crystal & system & method & result \\
\hline
insertion NbBr5(g) + SiH2(g) → Nb(SiH2Br)Br4(g) & - & ωB97X-D3(BJ) & Nb–Br bond distance (reacting bond, first reactant) 2.45 Å; Mayer's bond order for the reacting niobium-bromine bond in the first-listed reactant 1.16; Hirshfeld stockholder charge of the first reactant's niobium atom 0.61 e \\
activated complex in the gas-phase protolytic reaction between NbBr5 and HCl that yields NbBr4Cl and HBr & on the singlet surface & ωB97X-D3(BJ) & interatomic distance R(Nb-Br) of the cleaving bond 2.75 Å; Mayer bond index of the breaking Nb···Br bond 0.63; interatomic distance R(H-Cl) of the cleaving bond 1.60 Å; Mayer bond index of the breaking H···Cl bond 0.39; d(Nb–Cl) of the forming bond 2.56 Å; MBO(Nb···Cl) for the bond being formed 0.68 \\